{"formula": "hafnium silicon selenide (HfSiSe)", "sg": "#129", "case": "(100)-oriented surface, 3.6 Å slab", "xc": "revPBE", "EA [eV]": 4.85}
{"formula": "Sn3Ge2SiN8", "sg": "Pm", "case": "neutral Ge vacancy (site 2 of 2), 28-atom cell", "xc": "MS2", "total spin magnetic moment of the cell [μ_B]": 4, "highest spin magnetic moment among all atomic sites [μ_B]": 0.739}
{"formula": "CoMnSi", "sg": "#62", "case": "(100)-oriented surface, 5.6 Å slab", "xc": "GGA-PBEsol", "average nearest-neighbor distance [angstrom]": 2.270, "extent of the slab's atomic coordinates along the surface normal [angstrom]": 4.850, "shortest interatomic distance d_min [angstrom]": 2.168}
{"formula": "Ga₄InN₅", "sg": "#160", "case": "neutral gallium vacancy (site 4 of 4), 30-atom supercell, referenced to the pure elements", "xc": "LAK", "remark": "doubtful: it includes the strain energy of another functional's geometry", "formation energy [eV]": 6.96}